Calculated properties

When β′-MoO3 (P21/c) is calculated with Boltzmann equation in the hybrid HSE06, the off-diagonal fraction κOD/κL at room temperature from phonon Boltzmann transport at the HSE06 level is 21.96 %, the HSE06 Boltzmann-transport lattice thermal conductivity anisotropy (highest/lowest direction) at room temperature is 2.44, the smallest eigenvalue of κ_lat (HSE06, phonon BTE, T = 300 K) is 3.07 W m⁻¹ K⁻¹, the HSE06-BTE average phonon linewidth normalized by frequency at room temperature is 3.56 % and the average lattice thermal conductivity at room temperature (HSE06) is 4.8 W m⁻¹ K⁻¹.